Simulation summary

At the HSE06 hybrid DFT level, Cu3InAl2 (P4/mmm) shows a formation energy of -0.1 eV atom⁻¹.
At the vdW-DF2 level, BaLaHf2O5 (P4/mmm) (remark: doubtful: it includes the strain energy of another functional's geometry) shows a formation energy of -3.4 eV atom⁻¹.
At the SevenNet-0 (machine-learned potential) level, NbCu2 (I4/mmm) shows a formation energy of 0.1 eV atom⁻¹.
At the r2SCAN meta-GGA level, Sr2ZnAsSb (P21/m) shows a formation energy of -1.1 eV atom⁻¹.
At the SevenNet-0 (machine-learned potential) level, Zr2AuZn (P4/mmm) shows a formation energy of -0.4 eV atom⁻¹.
According to PBEsol+D3(BJ), CdHg2S2Se (R3m) has a formation energy of -0.3 eV atom⁻¹.
At the PET-OMAD-S (machine-learned potential) level, stannite-type Cu2HgGeS4 shows a formation energy of -0.3 eV atom⁻¹.
At the optB86b-vdW level, Ba2RuZnO6 (Fm-3m) (remark: not the ground state; doubtful: it includes the strain energy of another functional's geometry) shows a formation energy of -2.1 eV atom⁻¹.
According to MS-B86bl, Be2Ti (P6/mmm) has a formation energy of -0.2 eV atom⁻¹.
At the DFT (PBEsol) level, half-Heusler TiRhSb shows a formation energy of -0.8 eV atom⁻¹.
At the DFT-LDA level, LiRhTe2 (P-3m1) (remark: doubtful: it includes the strain energy of another functional's geometry) shows a formation energy of -0.6 eV atom⁻¹.
At the PET-OMat-S (machine-learned potential) level, Hf2PtNiGe2 (P-4m2) shows a formation energy of -0.8 eV atom⁻¹.
At the PET-OMat-S (machine-learned potential) level, Ti2V3Ni (R-3m) shows a formation energy of -0.1 eV atom⁻¹.
According to DFT-LDA, Mo3S4Se2 (P3m1) (remark: doubtful: it includes the strain energy of another functional's geometry) has a formation energy of -0.7 eV atom⁻¹.
At the HSE06 hybrid DFT level, B2CS (I-42d) shows a formation energy of -0.2 eV atom⁻¹.
At the DFT-LDA level, V6PtCd (Pm-3) shows a formation energy of -0.1 eV atom⁻¹.
At the HSE06 hybrid DFT level, Hg4SnPb3S4 (P3m1) (remark: doubtful: it relaxed to a cell whose proportions differ from the given one's by over 8%) shows a formation energy of -0.2 eV atom⁻¹.
According to PET-OMAD-S (machine-learned potential), LuInTe2 (R3m) has a formation energy of -0.7 eV atom⁻¹.
At the PET-OMAD-S (machine-learned potential) level, TeSe (C2) shows a formation energy of 0.0 eV atom⁻¹.
According to r2SCAN meta-GGA, Rb2PdSe2 (Immm) (remark: doubtful: two programs disagree under PBEsol) has a formation energy of -1.1 eV atom⁻¹.
At the PET-MAD-S 1.6 (machine-learned potential) level, InGa3Al4N8 (P3m1) shows a formation energy of -1.0 eV atom⁻¹.
At the r²SCAN+SOC level, Ag2ZnGeS2Te2 (Fmm2) shows a formation energy of -0.3 eV atom⁻¹.
According to r2SCAN meta-GGA, HfZrO4 (I-4m2) has a formation energy of -3.7 eV atom⁻¹.
According to HSE06 hybrid DFT, B2NP (P-4m2) has a formation energy of -0.3 eV atom⁻¹.